Calculated properties

[HSE06 (partly with r2SCAN force constants) + T-matrix and Boltzmann transport] β-gallia [C2/m], Ta_Ga, octahedral Ga site, +2 charge state, phonon-carrier scattering neglected, defect concentration 1×10²⁰ cm⁻³, lattice parameters b < c < a (remark: the same calculation in r2SCAN missed its lab check on dopants that give free carriers; the defect's scattering is probably a little low): lattice thermal conductivity at 300 K (along a) = 9.56 W/(m K), lattice thermal conductivity at 300 K (along b) = 14.9 W/(m K), lattice thermal conductivity at 300 K (perpendicular to a and b) = 12.5 W/(m K)
[r2SCAN] hafnium dioxide (HfO2) [Pca21], interstitial palladium (Pd_i) diffusion, path: the lowest for long-range travel along one line, charge 0 (remark: a rival form or path lies close; it may have changed its form; not checked against measurements): migration barrier at +2% biaxial strain in the (001) plane = 0.534 eV
[r2SCAN+rVV10 on r2SCAN geometries] bare Pt(111), one impact of a neutral 6.8 eV Xe atom, incident at 45° from the normal, on a line that passes 1.61 Å from Pt at the top and 0.84 Å from Pt at the top, slab at 0 K, at the moment of the greatest force on the projectile (remark: not checked against measurements; one trajectory, not a mean): potential energy (relative to the slab at rest and the projectile far away) = 1.92 eV
[r2SCAN+rVV10] LaCl3 bulk [P63/m], etch reaction LaCl3(s) + 2 Hhfac(g) → LaCl(hfac)2(g) + 2 HCl(g): overall reaction energy per atom removed = 2.49 eV
[transition-state theory on r2SCAN+rVV10] non-crystalline SiO2 with 4.1 surface OH groups per square nanometer, reaction O-H* + Hf(OtBu)4 → O-Hf(OtBu)3* + tBuOH (Hf(OtBu)4 = tetrakis(tert-butoxo)hafnium) at a full inhibitor layer of bis(dimethylamino)dimethylsilane (bound by SiMe2(NMe2)2 + H* → SiC4H12N* + C2H7N; 2.1 per nm²), less one molecule per cell,, 1.45 nm² slab cell, gas phase at 10 Pa (remark: not checked against measurements; crowded by its periodic images; one patch of a glass that a learned potential made; the reference layer relaxed to a lower form; the slab has a lower form; with estimated vibrations): Arrhenius activation energy of the reaction from the adsorbed state (250 °C) = 0.52 eV, log10 of the prefactor of the reaction from the adsorbed state in s⁻¹ (250 °C) = 11.6, log10 of the rate constant of the reaction from the adsorbed state in s⁻¹ (250 °C) = 6.6
[RPBE on rescaled r2SCAN geometries] Cu [Fm-3m], Ta-N pair (Ta on Cu's site and interstitial N), 108-site supercell (remark: not checked against measurements): binding energy (of the most stable configuration found, positive if they attract) = 1.395 eV
[r2SCAN-D4//PBE0-D3(BJ)] gas-phase reaction PbMe → Pb + Me (remark: spin-orbit coupling is treated only roughly): bond dissociation enthalpy at 298 K = 129.8 kJ/mol
[r2SCAN] tungsten (W) [Im-3m], freestanding 0.67-nm-thick (110)-oriented thin film, 3-atomic-layer slab, ordered H adsorption on the top side at a coverage of 7 × 10¹⁴ atoms/cm², conduction along [1-1-1] at 300 K (remark: not checked against measurements): ballistic conductance per width (Fermi level shifted by -0.2 eV) = 9.97 G₀/nm, ballistic conductance per width (Fermi level shifted by -0.1 eV) = 9.19 G₀/nm, ballistic conductance per width (Fermi level shifted by +0.1 eV) = 10.1 G₀/nm, ballistic conductance per width (Fermi level shifted by +0.2 eV) = 10.7 G₀/nm
[PBE0-D3(BJ) on r2SCAN+rVV10 geometries] non-crystalline Si2N2O, reaction Si-N + HF → Si-F + H-N of one molecule with one Si-N bond, attack at the Si of one SiN3O1 unit, 1.63 Å bond picked for low saddle-point energy, leaving N shared by 2 Si with a bridging angle of 126° (remark: a learned potential made the glass; the molecule splits at another bond first; the attacked bond doesn't fully break): computed gap of the cell at Γ (in the product) = 5.67 eV
[r2SCAN+rVV10] propane adsorbed on hydroxylated α-Al2O3(0001), with 15.3 bridging OH per nm², non-dissociative adsorption, θ = 0.73 nm⁻²: shortest nonbonded distance from adsorbate H to surface H = 2.05 Å
[HSE06 ΔSCF on r2SCAN+rVV10 geometries] β-Si3N4(0001) with 6.0 NH2 and 6.0 NH per nm², surface N atom (bonded to H and Si, and to Si of the adsorbate; level with the adsorbate-free surface's top heavy atom) beside the adsorbed product of the step N-H* + N-SiCl3* → (N)2SiCl2* + HCl (earlier: SiCl4 binds at N-H and loses Cl as HCl), coverage 0.67 per nm² (remark: its lab check passed, but had no case like this; the product may have lower forms): core-level N 1s binding energy (from the vacuum level of the adsorbate-free surface, calibrated to one measured line) = 401.92 eV, core-level N 1s binding-energy shift (relative to the substrate's own line) = 1.48 eV
[r2SCAN] amorphous InGaO_x (In/Ga = 3/1), O atom (bonded to 4 In; 3.38 Å from the defect) at an O vacancy holding two H (charge +2; as one H on metal and a hydroxyl; the missing O was bonded to 2 In and 2 Ga; nearest metals Ga at 2.0 Å, In at 2.2 Å, Ga at 2.2 Å, In at 2.7 Å and Ga at 3.4 Å) (remark: not checked against measurements; a learned potential made the glass; without the cell's charged background, about 0.2 eV higher per unit of positive charge; with the core hole its sign may differ): initial-state O 1s binding-energy shift (relative to its element's mean in the defect-free film) = 0.30 eV, initial-state O 1s binding-energy shift (relative to the same atom without the defect) = 0.28 eV
[transition-state theory on r2SCAN+rVV10] clean C54-TiSi2(001) surface, tetrakis(dimethylamido)hafnium adsorbed on a full inhibitor layer of bis(dimethylamino)dimethylsilane (bound by SiMe2(NMe2)2 → SiC4H12N* + C2H6N*; 1.3 per nm²), less one molecule per cell,, 1.57 nm² slab cell, gas phase at 10 Pa (remark: not checked against measurements; the slab has a lower form; with estimated vibrations): log10 of the equilibrium fractional coverage by the intact molecule, ignoring reactions (250 °C) = 0.0
[CCSD(T)//PBE0-D3(BJ)] gas-phase reaction Ru(MeCp)(dmpd) + NH3 → Ru(MeCp)(NH2) + Hdmpd, dmpd: 2,4-dimethylpentadienyl (remark: not checked against measurements; the saddle lies below the separated products; the barrier from the reactants' complex may be much higher): activation enthalpy at 298 K (one step, from separated reactants) = 103.2 kJ/mol
[r2SCAN ΔSCF on r2SCAN+rVV10 geometries] clean Si(100)-p(2×2) surface with asymmetric dimers, C atom (bonded to 3 H and S) of intact adsorbed MeSH, adsorbed at an areal density of 0.85/nm² (remark: not checked against measurements; at best metastable, as a reacted form is lower): initial-state part of the C 1s shift (relative to C bonded to 3 H and S in gaseous MeSH) = 1.50 eV
[PBEsol] isolated Cu adatom on Ta(110) with 25% Sn in the top layer (remark: not checked against measurements; the added element's arrangement is assumed): hopping diffusion barrier in the easiest direction = 0.767 eV, barrier for exchange with a surface atom = 1.093 eV
[HSE06 (relaxed in HSE06)] one added water molecule (whole or as two hydroxyls) in amorphous Ga-Zn oxide (Ga:Zn = 1:1), at a site beside a void where it rests at charge 0 as two hydroxyls, with O bonded to Zn at 1.93 Å, Zn at 2.00 Å, Zn at 2.10 Å, and O bonded to Zn at 1.90 Å (remark: a learned potential made the glass; not checked against measurements, and a related check on crystals missed; one site in one model): energy as two hydroxyls less that as the whole molecule = -0.05 eV
[ωB97M-V/C-PCM//B3LYP-D4 with no outer waters and a literature proton hydration energy] aqueous-phase deprotonation reaction [Fe(C3H4N2)(H2O)5]²⁺ → [Fe(C3H4N2)(OH)(H2O)4]⁺ + H⁺, ligand, in any protonation state: imidazole (remark: the same calculation in ωB97M-V/SMD missed its lab check): pKa at 25 °C = 6.8
[r2SCAN] 4H-silicon carbide, v_Si, at the k site of Si, total magnetic moment 2 μ_B for q = -2 and 1 μ_B for q = -3 (remark: such energies were too low in their lab check): vertical photoionization energy (electron release from charge -3) = 0.56 eV, vertical emission energy if radiative (hole capture at charge -3) = 2.05 eV, vertical photoionization energy (hole release from charge -2) = 2.60 eV
[B2GP-PLYP-D3(BJ)//ωB97X-D3(BJ)] dissociative ionization of gas-phase ZrOI by electron impact to give ZrO⁺ + I + 2e⁻ (remark: not checked against measurements): thermochemical threshold energy at 0 K = 10.27 eV
[scalar-relativistic LDA] isolated neutral Zr–I atom pair, ΔE = E_pair − ΣE_atom, lowest electronic state identified (remark: not checked against measurements): interaction energy (1.4 Å apart) = 55.31 eV, interaction energy (1.5 Å apart) = 37.06 eV, interaction energy (1.6 Å apart) = 24.04 eV, interaction energy (1.8 Å apart) = 8.279 eV, interaction energy (2 Å apart) = 0.764 eV, interaction energy (2.2 Å apart) = -2.633 eV
[transition-state theory on optB88-vdW//r2SCAN+rVV10] bare Mo(110), reaction Mo(PhEt)2 → C16H19Mo* + H* (by C-H scission; Mo(PhEt)2 = bis(ethylbenzene)molybdenum) at a full inhibitor layer of trimethoxy(propyl)silane (bound by Si(nPr)(OMe)3 → SiC5H13O2* + CH2O* + ½ H2; 2.0 per nm²), 1.54 nm² cell, gas at 10 Pa (remark: not checked against measurements; an unconfirmed saddle; assumes that the H is carried off; with estimated vibrations): log10 of the net rate per site in s⁻¹, ignoring competing reactions (150 °C) = -4.2, log10 of the net rate per site in s⁻¹, ignoring competing reactions (250 °C) = -3.8, log10 of the net rate per site in s⁻¹, ignoring competing reactions (350 °C) = -3.5
[rev-vdW-DF2] an adlayer of atomic Cl on Si-terminated NbSi2(10-12), 1.53 nm² cell (remark: not checked against measurements): mean formation energy per adsorbate (0.7 per nm², against Cl2(g)) = -2.31 eV, mean formation energy per adsorbate (2.6 per nm², against Cl2(g)) = -2.31 eV, mean formation energy per adsorbate (3.9 per nm², against Cl2(g)) = -2.28 eV, mean formation energy per adsorbate (5.2 per nm², against Cl2(g)) = -2.23 eV
[HISS] nitrogen incorporated in place of oxygen in an amorphous oxide of In, Ga and Zn in the atomic ratio 2:1:2, 3-fold O site, pre-defect distances 1.78/1.91 Å to Ga and 2.15 Å to In (remark: a learned potential made the glass; not checked against measurements, and a related check on crystals missed; a single hole may be bound too weakly; one site in one model): transition level below conduction band (+1/0) = 1.03 eV, transition level below conduction band (0/-1) = 0.54 eV, transition level above valence band (+1/0) = 2.28 eV, transition level above valence band (0/-1) = 2.77 eV
[binary-encounter-Bethe (BEB) theory on Hartree-Fock orbitals with an ωB97M-V threshold] gaseous GaCl2(OiPr), name: dichloro(isopropoxo)gallium (remark: not checked against measurements): electron-impact ionization rate coefficient (Maxwellian electrons, kT = 2 eV) = 2e-16 m³/s, electron-impact ionization rate coefficient (Maxwellian electrons, kT = 3 eV) = 2.2e-15 m³/s, electron-impact ionization rate coefficient (Maxwellian electrons, kT = 5 eV) = 1.8e-14 m³/s, electron-impact ionization rate coefficient (Maxwellian electrons, kT = 10 eV) = 1.1e-13 m³/s
[rev-vdW-DF2] C(ads) on Al3Sc(111) with Al/Sc termination and 13.8 N(ads) per nm² already present, lateral cell area: 1.16 nm² (remark: the surface itself rearranges; the layer rearranges into a higher form than its reference, and a lower one may exist; an adsorbed atom has sunk below the surface; an adsorbed state may be short-lived; the layer has a lower arrangement that the search missed; the layer is metastable): net Bader charge on the adsorbate = -2.77 e, work function change on adsorption = 0.51 eV, highest harmonic wavenumber of the adsorbate = 643 cm-1
[r2SCAN + harmonic transition-state theory] nickel monosilicide (NiSi) [Pnma], interstitial sulfur (S_i) diffusion, S on the Ni site with that atom kicked out in the ground state, along the fastest diffusion direction, [010] (remark: not checked against measurements; the small cell strains the saddle, raising its energy; the barrier within one plane is at rougher settings; one saddle of the network is mostly a move of host atoms, with an assumed prefactor; an unconverged hop may be higher; a lower path may have been missed; most of the impurity would be trapped at vacancies, so a measured diffusivity would be lower): log10 of the diffusivity in m²/s (100 °C) = -26.0, log10 of the diffusivity in m²/s (400 °C) = -17.5, log10 of the diffusivity in m²/s (800 °C) = -13.5, activation energy of diffusion (Arrhenius slope at 400 °C) = 1.42 eV, log10 of the diffusion prefactor D0 in m²/s (400 °C) = -6.9
[r2SCAN ΔSCF] zincblende gallium(III) arsenide [F-43m], (B_Ga–O_As) defect complex, charge -1, atom: Ga with 1 O at 1.97 Å and 3 As at 2.42 to 2.55 Å, 2.0 Å from the defect (remark: such values missed their lab check, which had only other elements; one k-point can split like atoms by about 0.3 eV): initial-state part of the Ga 2p shift (relative to the perfect crystal) = 0.03 eV, final-state (screening) part of the Ga 2p shift (relative to the perfect crystal) = 0.21 eV
[r2SCAN] ordered Ge0.25Si0.75 [P-4m2], Fe_Ge, atomically ordered alloy (remark: may be far off, from a poor partition): Bader charge of the Fe atom (defect charge 0) = -0.37 e, Bader charge of the Fe atom (defect charge -1) = -0.22 e
[r2SCAN] LuOs2 [P63/mmc] (remark: not checked against measurements): squared Drude plasma energy (along a) = 11.0 eV², squared Drude plasma energy (along c) = 27.3 eV²
[HSE06 on r2SCAN+rVV10 geometries] La,Ga-codoped polar orthorhombic (Pca2_1) ZrO2 with La on 3.12% and Ga on 3.12% of the cation sites and compensating vacancies on 1.56% of the O sites, stress-free, one Zr30LaGaO63 SQS, most favourable unconstrained ferroelectric reversal path identified in a cell of 32 f.u. (remark: not checked against measurements): switching barrier = 15.0 meV per formula unit
[scalar-relativistic r2SCAN] isolated neutral N–Co atom pair, lowest electronic state found, unrestricted calculation: net number of unpaired spins (0.125 Å apart) = 2, net number of unpaired spins (0.15 Å apart) = 2, net number of unpaired spins (0.2 Å apart) = 2, net number of unpaired spins (0.25 Å apart) = 2, net number of unpaired spins (0.3 Å apart) = 2, net number of unpaired spins (0.35 Å apart) = 2